Calculated properties

the aqueous reaction H3PO4 + Ge(OH)(OGeOH) → P(O)(OH)2(OGeOH) + Ge(OH)2, undissociated molecules at 1 mol/L in pure water, no explicit solvent by LC-ωPBE-D3(BJ)/SMD//B3LYP-D4 (remark: checked against only a few measurements) => ΔG at 25 °C -16.0 kJ mol⁻¹
the aqueous reaction CH3C(O)OOH + Si(OH)3(SbH2) → CH3COOH + Si(OH)3(OSbH2), undissociated molecules at 1 mol/L in pure water, no explicit solvent by LC-ωPBE-D3(BJ)/SMD//B3LYP-D4 (remark: checked against only a few measurements) => ΔG at 25 °C -433.5 kJ mol⁻¹
aqueous reaction with reactants Si(NH₂)₃(NHSiH₃) and H₂O₂ and products NH₃ and Si(NH₂)₂(OOH)(NHSiH₃), 1 molar in pure water, molecules treated as undissociated, explicit solvent omitted by PBE0-D3(BJ)/SMD//B3LYP-D4 (remark: checked against only a few measurements) => ΔG at 25 °C -32.9 kJ mol⁻¹
aqueous reaction with reactants HOCl and Si(OH)₃(GeH₃) and products HCl and Si(OH)₃(OGeH₃), 1 molar in pure water, molecules treated as undissociated, explicit solvent omitted by DLPNO-CCSD(T)/CBS//B3LYP-D4 plus ωB97M-V/SMD solvation (remark: checked against only a few measurements) => ΔG at 25 °C -386.6 kJ mol⁻¹
aqueous reaction with reactants H₂O₂ and Ge(OH)(SiH₃)₃ and products H₂O and Ge(OOH)(SiH₃)₃, 1 molar in pure water, molecules treated as undissociated, explicit solvent omitted by ωB97M-V/C-PCM//B3LYP-D4 (remark: checked against only a few measurements) => ΔG at 25 °C 2.7 kJ mol⁻¹
aqueous reaction with reactants HF and Sn(OH)₃(NHSnF₃) and products SnF₄ and Sn(OH)₃(NH₂), 1 molar in pure water, molecules treated as undissociated, explicit solvent omitted by PBE0-D3(BJ)/SMD//B3LYP-D4 (remark: checked against only a few measurements; the continuum hydrates HF too weakly) => ΔG at 25 °C -4.3 kJ mol⁻¹
process HF + SiF₃(SiH(SiH₃)₂) → SiF₄ + SiH₂(SiH₃)₂ in the aqueous phase, 1 molar in pure water, molecules treated as undissociated, explicit solvent omitted by r2SCAN-D4/SMD//B3LYP-D4 (remark: checked against only a few measurements; the continuum hydrates HF too weakly) => ΔG at 25 °C -124.6 kJ mol⁻¹
transformation of Si(NH₂)₃(OSiF₃) plus H₃PO₄ into Si(OH)(NH₂)₃ plus SiF₃(OP(O)(OH)₂) under aqueous conditions, 1 molar in pure water, molecules treated as undissociated, explicit solvent omitted by LC-ωPBE-D3(BJ)/SMD//B3LYP-D4 (remark: checked against only a few measurements) => ΔG at 25 °C 35.5 kJ mol⁻¹